## NiSc$_{3}$Si$_{2}$ (Pnma, #62)
DFT (r2SCAN) results
D$_{calc}$: 3.82 g/cc
ΔE vs. competing phases: 28 meV atom⁻¹
atomisation energy per atom: 5.14 eV/atom
density of states at the Fermi level: 0.52 per eV per atom

## Ca$_{20}$Ge$_{9}$O$_{44}$Si$_{3}$ (P1, #1)
hybrid DFT (HSE06) results
D$_{calc}$: 3.62 g/cc
ΔE vs. competing phases: 22 meV atom⁻¹

## AlCuHg$_{2}$Te$_{4}$ (I$\bar{4}$, #82)
r2SCAN+rVV10 results
D$_{calc}$: 6.81 g/cc
ΔE vs. competing phases: -5 meV atom⁻¹
atomisation energy per atom: 2.71 eV/atom

## SeTaTi (P4/nmm, #129)
r2SCAN+rVV10 results
D$_{calc}$: 9.21 g/cc
ΔE vs. competing phases: 20 meV atom⁻¹
atomisation energy per atom: 6.18 eV/atom
density of states at the Fermi level: 0.55 per eV per atom

## GaHfRu (P$\bar{6}$2m, #189)
DFT (r2SCAN) results
D$_{calc}$: 12.02 g/cc
ΔE vs. competing phases: -26 meV atom⁻¹
atomisation energy per atom: 5.86 eV/atom
density of states at the Fermi level: 0.27 per eV per atom

## N$_{6}$Ti$_{4}$Zr (Cmcm, #63)
DFT-PBEsol results
D$_{calc}$: 5.60 g/cc
ΔE vs. competing phases: 6 meV atom⁻¹
density of states at the Fermi level: 0.35 per eV per atom

## Ac$_{3}$AlSe$_{6}$ (Cmc2$_{1}$, #36)
r2SCAN+rVV10 results
D$_{calc}$: 6.18 g/cc
ΔE vs. competing phases: 29 meV atom⁻¹
atomisation energy per atom: 5.19 eV/atom

## scheelite O$_{4}$SrW (I4$_{1}$/a, #88)
DFT (r2SCAN) results
D$_{calc}$: 6.33 g/cc
ΔE vs. competing phases: -118 meV atom⁻¹
atomisation energy per atom: 6.39 eV/atom
experimental value: density = 6.35 g/cm³ (scheelite, calculated from X-ray cell)

## B2 RuZr (Pm$\bar{3}$m, #221)
DFT (r2SCAN) results
D$_{calc}$: 9.22 g/cc
ΔE vs. competing phases: -218 meV atom⁻¹
atomisation energy per atom: 6.71 eV/atom
density of states at the Fermi level: 0.23 per eV per atom

## CdInSbTe (R3m, #160)
r2SCAN+rVV10 results
D$_{calc}$: 5.70 g/cc
ΔE vs. competing phases: 14 meV atom⁻¹
atomisation energy per atom: 2.66 eV/atom

## YFe3 (R-3m)
DFT (r2SCAN) results
D$_{calc}$: 6.75 g/cc
ΔE vs. competing phases: 28 meV atom⁻¹
atomisation energy per atom: 4.52 eV/atom
density of states at the Fermi level: 0.58 per eV per atom

## wurtsalt N$_{2}$ZnZr (P3m1, #156)
DFT (r2SCAN) results
D$_{calc}$: 6.23 g/cc
ΔE vs. competing phases: -57 meV atom⁻¹
atomisation energy per atom: 5.30 eV/atom

## AsBaIr (P2$_{1}$3, #198)
DFT (r2SCAN) results
D$_{calc}$: 8.94 g/cc
ΔE vs. competing phases: -37 meV atom⁻¹
atomisation energy per atom: 4.93 eV/atom
density of states at the Fermi level: 0.26 per eV per atom

## AgAl$_{5}$O$_{8}$ (F$\bar{4}$3m, #216)
r2SCAN+rVV10 results
D$_{calc}$: 4.51 g/cc
ΔE vs. competing phases: 225 meV atom⁻¹
atomisation energy per atom: 6.01 eV/atom

## InIr$_{2}$Zr (I4/mmm, #139)
DFT (r2SCAN) results
D$_{calc}$: 14.35 g/cc
ΔE vs. competing phases: -22 meV atom⁻¹
atomisation energy per atom: 6.31 eV/atom
density of states at the Fermi level: 0.23 per eV per atom

## Al$_{16}$MgNi$_{7}$O$_{32}$ (Cm, #8)
r2SCAN+U results
D$_{calc}$: 4.33 g/cc
ΔE vs. competing phases: 51 meV atom⁻¹